The (100) face of tetragonal ordered Sn0.5Ge1.5Pb [No. 119] (9.0 Å film) was studied in LDA, where its WF equals 4.4 eV.